Calculated properties

W [Im-3m] | GGA-PBEsol | unit-cell parameter a 3.152 Å | mass per unit volume 19.49 g/cm3 | mean distance to the closest neighbouring atom 2.730 Å | minimum interatomic distance 2.730 Å; vs lab value: a = 3.16 Å (bcc, 298 K), density 19.3 g/cm³ (bulk)
Pd2AuInSn [P3m1], iron substituting for palladium (Fe_Pd) (next to 3 Au, 2 In, 3 Pd and 3 Sn), 1 in 12 | r2SCAN meta-GGA | unit-cell parameter a 4.453 Å | unit-cell edge length c 5.598 Å | doped-site bond distance d_avg, averaged over the 11 nearest neighbours 2.792 Å | relative change in mean atomic volume -0.489 %